{"formula": "AgAl4Cu2", "sg": "I4mm, #107", "case": "(100)-oriented surface, 4.1 Å film", "xc": "HSEsol", "remark": "doubtful: the cell's symmetry or starting geometry may have kept it from a lower structure", "DOS within ~0.2 eV of EF [states/eV per atom]": 0.271}
{"formula": "In2Zn4Zr3", "sg": "C2/m, #12", "case": "(001)-oriented surface, 14.7 Å film", "xc": "GGA-PBEsol", "calculated E_gap [eV]": 0.00}
{"formula": "Ta4Pt", "sg": "I4/m", "xc": "DFT-LDA", "DOS within ~0.4 eV of EF [states/eV per atom]": 0.772}
{"formula": "Pt2S2Se4Zr", "sg": "Cm, #8", "xc": "HSE06+D3", "calculated E_gap [eV]": 1.31}
{"formula": "Ga2LaPt", "case": "(001) slab, about 9 Å thick (on the ordered crystal's own axes), with Al for the outermost Ga", "xc": "HSE06 hybrid DFT", "calculated E_gap [eV]": 0.00}
{"formula": "TaW3Mo8", "sg": "Immm", "xc": "GGA-PBEsol", "lowest optical phonon frequency at Γ (imaginary shown as negative) [cm^-1]": 137.1}
{"formula": "CoGa5U", "sg": "P4/mmm, #123", "case": "Ir substitutional on Co, 1 in 4", "xc": "TM", "remark": "doubtful: it includes the strain energy of another functional's geometry", "substitution energy [eV]": -0.58}
{"formula": "BiGaSbTi3Zr3", "sg": "P-6, #174", "xc": "AM05", "DOS within ~0.4 eV of EF [states/eV per atom]": 0.610}